Computed values

| Compound | Case | Functional | Remark | Result |
|---|---|---|---|---|
| rearranged form of amorphous InGaZnO4 with OH, then modified (OH replaced by F: 6.9 per nm²) | recoil ejection of GaF from the surface, kick along the outward normal to the group GaF as a whole with ligands that it shared with its neighbours, which has 3 Ga-O, 1 Ga-F and 1 F-In bonds to the surface and whose Ga lies 1.70 Å below the highest atom, 1.16 nm² cell at 0 K, one trajectory after a recoil of 14.17 eV, the departing fragment being the kicked atoms with any ligands that hung on them, less any that have broken away | r2SCAN molecular dynamics | a learned potential made the glass | sphere-integrated spin magnetization of the escaping fragment at 9.58 fs 0.00 Bohr magnetons; sphere-integrated spin magnetization of the escaping fragment at 20.52 fs 0.00 Bohr magnetons; sphere-integrated spin magnetization of the escaping fragment at 32.73 fs 0.00 Bohr magnetons; sphere-integrated spin magnetization of the escaping fragment at 46.6 fs 0.00 Bohr magnetons; sphere-integrated spin magnetization of the escaping fragment at 61.71 fs 0.00 Bohr magnetons; sphere-integrated spin magnetization of the escaping fragment at 78.16 fs 0.00 Bohr magnetons |
| isolated Cr adatom at the A-type step (square microfacet) of Ru(0001) | - | transition-state theory on PBEsol | the same calculation in r2SCAN+rVV10 missed its lab check on barriers; functionals disagree on its spin | step-edge diffusion hop rate per path along the lower side of the step at 25 °C 5.2 s⁻¹; step-edge diffusion hop rate per path along the lower side of the step at 100 °C 1300 s⁻¹; step-edge diffusion hop rate per path along the lower side of the step at 250 °C 750000 s⁻¹; step-edge diffusion hop rate per path along the lower side of the step at 400 °C 2.5e+07 s⁻¹ |